DFT results

With PBEsol, we obtain for a 6-atom Sb cluster on W(110) (lowest form found, unreacted with the surface) (remark: the same calculation in r2SCAN+rVV10 missed its lab check) an energy gain per atom on clustering of isolated adatoms (positive if clustering is favourable) of -0.12 eV, an energy required to detach a single atom from the cluster onto the bare surface as an isolated adatom of -0.03 eV, an average binding energy per atom of the supported cluster, free-atom reference (positive = bound) of 4.93 eV and a binding energy relative to separate adsorbed clusters of 3 and 3 atoms (positive if bound) of 0.08 eV.
With HSE06 on r2SCAN geometries, we obtain for the nearest metal to an H on metal at an O vacancy holding two H (charge +2) in amorphous oxide of In and Zn in the atomic ratio 1:3 (remark: such values missed their lab check; a learned potential made the glass) a magnitude of the ⁶⁷Zn quadrupole coupling constant C_Q, averaged over 4 sites where the metal is Zn of 17.3 MHz, a lowest absolute value of C_Q(⁶⁷Zn) across 4 Zn-occupied sites of 11.6 MHz, a largest absolute ⁶⁷Zn NQCC (C_Q) of 4 sites with Zn in that position of 24.9 MHz and a standard deviation (1σ) of the magnitude of the ⁶⁷Zn quadrupolar coupling constant C_Q over 4 Zn sites of 5.6 MHz.
With r2SCAN, we obtain for gallium monoarsenide in F-43m ((111)[11-2] shear with a fixed superimposed hydrostatic pressure of 8 GPa, other stresses relaxed to their hydrostatic values, stress and strain in excess of the hydrostatic preload) a true (Cauchy) shear stress when sheared by 21% of 5.20 GPa, a true (Cauchy) shear stress when sheared by 24.5% of 5.38 GPa, a true (Cauchy) shear stress when sheared by 28% of 5.42 GPa, a true (Cauchy) shear stress when sheared by 31.5% of 5.37 GPa and a true (Cauchy) shear stress when sheared by 35% of 5.20 GPa.
Calculations on the gas-phase reaction GeCl3(NiPr2) → GeHCl3 + iPrN=CMe2 with r2SCAN-D4//PBE0-D3(BJ) (remark: not checked against measurements) yield a heat of reaction at 298 K (ΔH, negative if exothermic) of 83.8 kJ/mol.
With r2SCAN on r2SCAN+rVV10 geometries, we obtain for the reaction Si-F + H2O → Si-OH + HF of one molecule with one Si-F bond in amorphous fluorinated silicon oxide (SiOF) with 7 at.% fluorine (simulation cell Si₃₆F₈O₆₈) (for one representative 1.58 Å bond, attacked Si with Si–F 1.58 Å and Si–O 1.60, 1.61 and 1.61 Å, leaving F bonded to 1 Si) (remark: barely checked against measurements; the glass is a bond-switching model; probably about 0.2 eV too low, to judge by coupled cluster on molecules) a ΔE‡ (relative to the separated gas molecule and glass) of 1.06 eV and a reaction barrier measured from the molecule's most stable state beside the bond of 0.92 eV.
Calculations on dissociative electron capture by gaseous Hf(O)H₂ to give Hf(O)H + H⁻ with B2GP-PLYP-D3(BJ)//ωB97X-D3(BJ) (remark: not checked against measurements) yield an Eth (thermochemical, 0 K) of 2.41 eV.
With optB88-vdW//r2SCAN+rVV10, we obtain for the reaction RuCpEt(CO)2 → Ru(C5H5)Et(CO)* + CO (RuCpEt(CO)2 = dicarbonyl(cyclopentadienyl)(ethyl)ruthenium) at a full inhibitor layer of bis(dimethylamino)dimethylsilane (bound by SiMe2(NMe2)2 + H* → SiC4H12N* + C2H7N; 0.7 per nm²) on amorphous SiO₂ with a methylated surface, used as a model of SiOCH, having 2.8 Si-CH₃ and 1.4 OH per square nanometer (1.45 nm² supercell) (remark: not checked against measurements; from a constrained structure, not a true saddle; one patch of a glass that a learned potential made; the slab may have a lower form) an energy of the transition state with respect to the separated reactants of 1.97 eV, an Ea from the adsorbed state of 2.85 eV and a transition-state destabilization by the inhibitor (positive if raised), inhibited minus uninhibited surface at their respective best sites of 0.86 eV.
Calculations on a single Mo adatom on Ta(110) with Cu in a quarter of its top layer with r2SCAN+rVV10 (remark: this method missed its lab check on metal adatoms; the added element's arrangement is assumed) yield an adatom binding energy relative to the free atom (negative = bound) of -4.715 eV.
With ωB97M-V//ωB97X-D3(BJ), we obtain for gaseous RuBr2(CO)2 (name: dibromodicarbonylruthenium) an energy of the optimised anion relative to the vertically formed anion of -1.11 eV.
With r2SCAN+rVV10, we obtain for a substrate-free HfO₂ film with a thickness of 8 cation layers, cut parallel to the (011) plane of the polar Pca21 crystal (polar axis [001], replacements of 3 O by 2 N, 1 per side per 37 Å² cell) (remark: not checked against measurements) an interlayer spacing between cation layers 7 and 8 (numbered from the positively polarized surface) of 1.643 Å.
Calculations on an isolated 0.73 nm thick (111) slab of cobalt monoaluminide in Pm-3m (9-atomic-layer slab with two Al-terminated surfaces) with PBEsol yield a density of states at the Fermi level of 0.469 states/(eV atom).
Calculations on an In atom (bonded to 6 O; 3.76 Å from the defect) at an O vacancy (charge 0; the missing O was bonded to 1 In, 2 Ga and 1 Zn; nearest metals Ga at 1.6 Å, In at 1.7 Å, Ga at 2.5 Å, Zn at 2.6 Å and In at 3.8 Å) in amorphous 1:2:1 indium-gallium-zinc oxide with r2SCAN (remark: not checked against measurements; a learned potential made the glass; with the core hole its sign may differ) yield an initial-state In 1s core-level binding energy shift relative to the In average in the defect-free film of 0.32 eV and an initial-state In 1s core-level binding energy shift relative to the same atom in the defect-free structure of 0.03 eV.